crystal & case & theory & remark & result \\
\hline
gas-phase dissociative electron attachment e⁻ + ScPhCl2 → ScCl2 + Ph⁻ & - & B2GP-PLYP-D3(BJ)//ωB97X-D3(BJ) & not checked against measurements & 0 K thermochemical limit for the reaction 2.63 eV \\
hydroxylated bixbyite In$_{2}$O$_{3}$(111) surface with 3.4 bridging OH groups per nm² & surface In atom (bonded to 5 O, and to N of the adsorbate; 1.7 Å below the adsorbate-free surface's top heavy atom; one of 3 alike) beside the adsorbed product of the step OH* + N2H4 → NHNH2* + H2O, surface coverage 0.56 nm⁻² & r2SCAN on r2SCAN+rVV10 geometries & the product may have lower forms & ground-state Bader charge of In 1.90 e; Bader charge on core-ionised In, counting the hole's positive charge 2.32 e; initial-state ΔBE(In 3d5/2) range across like atoms (max − min) 0.13 eV \\
amorphous GeSe & reaction Ge-Se + H2 → Ge-H + H-Se of one molecule with one Ge-Se bond, at one 2.52 Å bond picked as typical, with the attacked Ge bonded to 3 Se, and the leaving Se to 2 Ge at an angle of 109° to the bond, in the product & r2SCAN+rVV10 & a learned potential made the glass; the attacked bond doesn't fully break & distance of the departing selenium atom from the attacked germanium atom 2.67 Å; internuclear distance r between the target germanium and the molecule's hydrogen atom that attacks it 1.58 Å; distance d(H–H) between the molecule's attacking atom and the atom being transferred 3.93 Å; distance between the leaving-group selenium and the transferring hydrogen 1.49 Å \\
V_N near the Si$_{3}$N$_{4}$/Al$_{0.25}$Ga$_{0.75}$N interface on the polar faces of Al$_{0.25}$Ga$_{0.75}$N & 1.4 Å deep in Al$_{0.25}$Ga$_{0.75}$N, measured from interface 1, its cation face (0001) adjoining Si$_{3}$N$_{4}$ & DFT (r2SCAN) & one site in one model; the same calculation in HSE06 missed its lab check & (+3/+1) charge transition level above the VBM of Al$_{0.25}$Ga$_{0.75}$N 0.09 eV; (+1/0) charge transition level above the VBM of Al$_{0.25}$Ga$_{0.75}$N 2.60 eV; (0/-1) charge transition level above the VBM of Al$_{0.25}$Ga$_{0.75}$N 2.90 eV \\
Mo (bcc) sigma-5 (310)[001] symmetric tilt boundary containing Au & 1 solute atom per 0.78 nm² & DFT (r2SCAN) & not checked against measurements & FS segregation energy with the solute in its most stable site on either fracture surface, substitutional site in bulk Mo as zero (negative = bound) -2.45 eV \\
Al(iPr-amd)(CH$_{3}$)* → Al(CH$_{3}$)* + iPr-amd* on Al-terminated NiAl(100) & iPr-amd: N,N'-diisopropylacetamidinate & harmonic transition-state theory on RPBE//rev-vdW-DF2 & DFT didn't follow the whole path & log10 k$_{fwd}$ (s⁻¹) at 200 °C 4.1; log10 k$_{fwd}$ (s⁻¹) at 300 °C 5.6; log10 k$_{fwd}$ (s⁻¹) at 400 °C 6.7; lg(k$_{rev}$/s⁻¹) at 300 °C, site-normalised, unit coverages -6.8 \\
P_Si near the Si$_{4}$O$_{5}$N$_{2}$/Si(001) interface & in the silicon, 1.0 Å away from interface 1 & HISS & one site in one model; a metastable level in HSE06; the same calculation in HSE06 missed its lab check & ε(0/-1) − E$_{VBM}$, Si 1.40 eV \\
bare CoSi2(111), ending in a Si-Co-Si trilayer & Mo atom (bonded to 5 Cl, and to Si and Co of the surface) of intact adsorbed MoCl5, coverage 0.91 per nm² & RPBE ΔSCF on r2SCAN+rVV10 geometries & its lab check passed, but had no case like this; its calibration, in a metal, may not carry over; at best metastable, as a reacted form is lower; about the mean of a spin-split line; less sure for a transition metal in a compound & Mo 3d5/2 BE (vs. E$_{F}$, one-point calibration to experiment) 228.22 eV \\
reaction Ni(EtCp)2* → Ni(cyclo[C(CHCH3)CHCHCHCH])(EtCp)* + H* on Ni/Si-terminated NiSi(010) (axes b < a < c) & - & harmonic transition-state theory on optB88-vdW//rev-vdW-DF2 & the same calculation in rev-vdW-DF2 missed its lab check on barriers & log10 k$_{fwd}$ (s⁻¹) at 200 °C 5.8; log10 k$_{fwd}$ (s⁻¹) at 300 °C 7.1; log10 k$_{fwd}$ (s⁻¹) at 400 °C 7.9; log10 of the reactive sticking probability at 300 °C 0.0 \\
clean (001) surface of germanium with 2×1 periodicity & reaction SiH3Cl(g) → SiH2Cl* + H* (dissociative adsorption; SiH2Cl goes to the Sn atom and H to the Ge atom) at neighbouring atoms of two dimers in one row (bare Ge and bare Sn), surface cell area 2.56 nm² & rev-vdW-DF2//r2SCAN+rVV10 & r2SCAN+rVV10 missed its lab check on barriers & activation barrier from the adsorbed state 0.66 eV; ΔE$_{TS}$ with reactants at infinite separation as reference 0.33 eV; energy barrier of the reverse step 0.98 eV; E$_{a}$,overall (largest energy increase from any state to a later one) 0.66 eV \\
sapphire (aluminum oxide) & C–Y defect pair ($\mathrm{C_{O}}$–$\mathrm{Y_{Al}}$), q = 0, S = 1, approximate C1 symmetry & hybrid DFT (HSE06) & - & summed spin population Σρ(Al) 0.12 electrons; summed spin population Σρ(C) 1.48 electrons; summed spin population Σρ(O) 0.33 electrons; summed spin population Σρ(Y) 0.07 electrons \\
isolated Sb adatom at a close-packed step edge of Al(100) & - & transition-state theory on r2SCAN+rVV10 & this method missed its lab check on barriers & periphery-diffusion hopping rate per path along the foot of the step at 25 °C 150000 s⁻¹; periphery-diffusion hopping rate per path along the foot of the step at 100 °C 4.1e+06 s⁻¹; periphery-diffusion hopping rate per path along the foot of the step at 250 °C 1.8e+08 s⁻¹; periphery-diffusion hopping rate per path along the foot of the step at 400 °C 1.5e+09 s⁻¹ \\
amorphous indium yttrium oxide (In:Y = 5:1 in atomic ratio) with interstitial hydrogen & mean across sites & DFT (r2SCAN) & a learned potential made the glass; not checked against measurements; in r2SCAN it would probably ionise first at some sites & E$_{a}$,min of a single metal-to-metal H hop, q = -1 0.81 eV \\
Si(C$_{6}$H$_{5}$)(OH)$_{2}$–OSiH$_{3}$ in an aqueous environment & starting species, no attack yet on the dash-marked bond & ωB97M-V/SMD//B3LYP-D4 & - & Si-O WBO (bond to leaving group) 0.72; IAO atomic charge at the Si centre 1.84 e; IAO charge on the leaving O -1.02 e; HOMO energy -9.468 eV; energy of the lowest unoccupied molecular orbital (which may be diffuse) 0.739 eV \\
gaseous GeH2(NH3) & name: amminedihydridogermanium & G0W0@ωB97X-D3(BJ)//ωB97X-D3(BJ) & not checked against measurements & binding energy of occupied level 6, counted from the highest, with levels of like energy grouped 29.6 eV \\
amorphous indium-gallium oxide (1:5 In:Ga) & without defects & HSE06 on r2SCAN geometries & such values missed their lab check; a learned potential made the glass & average magnitude of the ¹⁷O quadrupole coupling constant C_Q (mean of 8 melt-quenched structures) 5.10 MHz; minimum over 8 quenched structures of the average absolute quadrupolar coupling C_Q for ¹⁷O 4.94 MHz; highest per-sample mean magnitude of the ¹⁷O nuclear quadrupole coupling constant C_Q across 8 quenched samples 5.42 MHz; 1σ sample-to-sample spread in the mean absolute ¹⁷O quadrupolar coupling constant C_Q across 8 quenched samples 0.19 MHz; average magnitude of the ⁷¹Ga quadrupole coupling constant C_Q, mean of 8 quenched samples 17.5 MHz; average magnitude of the ⁷¹Ga quadrupole coupling constant C_Q, minimum of 8 quenched samples 16.4 MHz \\